Calculated properties

Q: What does r2SCAN+rVV10 give for Y3NTe3 [No. 44]?
A: The density ρ is 5.03 g/cc, the energy relative to competing phases is 82 meV per atom and the atomisation energy per atom is 5.33 eV per atom.

Task: estimate the r2SCAN+U+rVV10 result for YTiAsO6 [P312].
Answer: density ρ 4.92 g/cc

Task: estimate the DFT (r2SCAN) result for La2MoO6 [No. 164].
Answer: density ρ 7.02 g/cc, energy relative to competing phases 133 meV per atom and atomisation energy per atom 6.44 eV per atom

Q: What does DFT (r2SCAN) give for niobium dioxide fluoride (NbO2F) [No. 63]?
A: The density ρ is 3.43 g/cc, the energy relative to competing phases is 125 meV per atom and the atomisation energy per atom is 6.22 eV per atom.
As measured, NbO2F (cubic, Pm-3m) has a density of 4 g/cm³ (298 K).

Q: What does DFT (r2SCAN) give for Sc2ZrTaN5 [No. 2]?
A: The density ρ is 6.99 g/cc, the energy relative to competing phases is 21 meV per atom and the atomisation energy per atom is 6.87 eV per atom.

Task: estimate the r2SCAN+U+rVV10 result for Sn2VO5 [P21/c].
Answer: density ρ 6.25 g/cc and energy relative to competing phases 21 meV per atom

Task: estimate the r2SCAN+rVV10 result for Te2Se2O3 [No. 4].
Answer: density ρ 5.14 g/cc, energy relative to competing phases 33 meV per atom and atomisation energy per atom 3.40 eV per atom

Q: What does r2SCAN+U give for Ni3TiO5 [No. 8]?
A: The density ρ is 5.53 g/cc.

Task: estimate the DFT (r2SCAN) result for Zr2CuSi [No. 62].
Answer: density ρ 6.47 g/cc, energy relative to competing phases 64 meV per atom, atomisation energy per atom 5.58 eV per atom and total DOS at the Fermi energy 0.73 per eV per atom

Q: What does DFT (r2SCAN) give for ordered K0.75Li0.25Ge [No. 62]?
A: The density ρ is 2.79 g/cc, the energy relative to competing phases is 13 meV per atom and the atomisation energy per atom is 2.77 eV per atom.

Task: estimate the DFT (r2SCAN) result for V2FeIr [No. 63] (without spin polarization).
Answer: density ρ 11.52 g/cc, atomisation energy per atom 5.47 eV per atom and total DOS at the Fermi energy 1.172 per eV per atom

Task: estimate the DFT (r2SCAN) result for Cu4HfO4 [P21/c].
Answer: density ρ 7.12 g/cc, energy relative to competing phases 60 meV per atom and atomisation energy per atom 5.25 eV per atom

Q: What does DFT (r2SCAN) give for Mg3MoN4 [No. 13]?
A: The density ρ is 4.59 g/cc, the energy relative to competing phases is 102 meV per atom and the atomisation energy per atom is 4.64 eV per atom.

Task: estimate the DFT (r2SCAN) result for ZrSn2O4 [I4/mmm].
Answer: density ρ 6.31 g/cc, energy relative to competing phases 75 meV per atom and atomisation energy per atom 5.70 eV per atom

Task: estimate the DFT (r2SCAN) result for Ba2Zn3Se5 [No. 139].
Answer: density ρ 4.59 g/cc, energy relative to competing phases 338 meV per atom, atomisation energy per atom 3.24 eV per atom and total DOS at the Fermi energy 0.38 per eV per atom

Task: estimate the r2SCAN+rVV10 result for In2BiSb [No. 65].
Answer: density ρ 6.06 g/cc, energy relative to competing phases 81 meV per atom, atomisation energy per atom 2.68 eV per atom and total DOS at the Fermi energy 0.01 per eV per atom

Q: What does r2SCAN+rVV10 give for Ge2SiP4 [Pnma]?
A: The density ρ is 3.33 g/cc, the energy relative to competing phases is 23 meV per atom and the atomisation energy per atom is 3.94 eV per atom.

Task: estimate the DFT (r2SCAN) result for CoPd7Ga4 [No. 6].
Answer: density ρ 10.43 g/cc, energy relative to competing phases 47 meV per atom, atomisation energy per atom 4.28 eV per atom and total DOS at the Fermi energy 0.35 per eV per atom

Task: estimate the r2SCAN+rVV10 result for PtSe [No. 131].
Answer: density ρ 10.66 g/cc and atomisation energy per atom 4.75 eV per atom

Task: estimate the DFT (r2SCAN) result for YCoSn [No. 129].
Answer: density ρ 6.75 g/cc, energy relative to competing phases 45 meV per atom, atomisation energy per atom 4.56 eV per atom and total DOS at the Fermi energy 0.34 per eV per atom

Q: What does DFT (r2SCAN) give for SrZnAl2S5 [P21/c]?
A: The density ρ is 2.81 g/cc, the energy relative to competing phases is 130 meV per atom and the atomisation energy per atom is 4.21 eV per atom.

Q: What does DFT (r2SCAN) give for barite-type caesium perchlorate (without spin polarization)?
A: The density ρ is 3.32 g/cc and the atomisation energy per atom is 2.98 eV per atom.
In experiments on CsClO4 (H0_2, Pnma), the density is 3.327 g/cm³.

Task: estimate the DFT (r2SCAN) result for Pa3C4 [I-43d].
Answer: density ρ 11.85 g/cc, energy relative to competing phases 325 meV per atom, atomisation energy per atom 7.25 eV per atom and total DOS at the Fermi energy 0.88 per eV per atom

Task: estimate the r2SCAN+rVV10 result for NbNi3P3 [No. 11].
Answer: density ρ 6.62 g/cc, energy relative to competing phases 189 meV per atom, atomisation energy per atom 5.11 eV per atom and total DOS at the Fermi energy 0.28 per eV per atom

Task: estimate the DFT (r2SCAN) result for Co3Rh4Pt [No. 187].
Answer: density ρ 12.35 g/cc, energy relative to competing phases 45 meV per atom, atomisation energy per atom 5.22 eV per atom and total DOS at the Fermi energy 0.69 per eV per atom

Q: What does DFT (r2SCAN) give for ordered In2.5Al0.5O2 [No. 129]?
A: The density ρ is 6.12 g/cc, the energy relative to competing phases is 174 meV per atom, the atomisation energy per atom is 4.12 eV per atom and the total DOS at the Fermi energy is 0.21 per eV per atom.

Task: estimate the r2SCAN+rVV10 result for PbCd3O2(OH)4F2 [P2/m].
Answer: density ρ 6.39 g/cc, energy relative to competing phases -5 meV per atom and atomisation energy per atom 3.64 eV per atom

Q: What does DFT (r2SCAN) give for CaSiAs2S6 [No. 4]?
A: The density ρ is 2.70 g/cc, the energy relative to competing phases is 59 meV per atom and the atomisation energy per atom is 3.78 eV per atom.

Q: What does DFT (r2SCAN) give for caesium auride (CsAu) [No. 218]?
A: The density ρ is 6.78 g/cc, the energy relative to competing phases is 23 meV per atom and the atomisation energy per atom is 2.39 eV per atom.
When CsAu (CsCl type, Pm-3m) is measured, the density is 7.065 g/cm³.

Task: estimate the r2SCAN+rVV10 result for CuAuSe2 [No. 131] (without spin polarization).
Answer: density ρ 7.88 g/cc, atomisation energy per atom 3.48 eV per atom and total DOS at the Fermi energy 0.375 per eV per atom

Q: What does r2SCAN+U give for vanadium(III) oxyfluoride (VOF) [No. 31]?
A: The density ρ is 4.33 g/cc and the energy relative to competing phases is -31 meV per atom.
In experiments on VOF (rutile, P42/mnm), the density is 4.46 g/cm³ (directly observed density).

Task: estimate the r2SCAN+U result for Mo3O5 [No. 15].
Answer: density ρ 6.25 g/cc and energy relative to competing phases 62 meV per atom